Task: estimate the r2SCAN+rVV10 result for bilayer PdTeI2.
Answer: interfacial work of separation 0.307 J/m2, interlayer shear stiffness 16.0 GPa/nm and interlayer gap measured between outermost atom centers 1.39 angstrom

Task: estimate the r2SCAN+rVV10 result for TiN(100)/Sr₃As₄(010) (remark: this method failed a lab check: work of separation).
Answer: separation work 0.653 J/m2

Task: estimate the r2SCAN+rVV10 result for ZnPtF₆(011̄2)/cubic CdSe(110).
Answer: separation work 0.377 J/m2, shortest film–substrate distance 2.21 angstrom and interface dipole Δ 2.31 eV

Task: estimate the r2SCAN+rVV10 result for Nd₂O₂Se(011̄1)/LaSF(001).
Answer: separation work 1.17 J/m2, shortest film–substrate distance 2.43 angstrom and interface dipole Δ -1.25 eV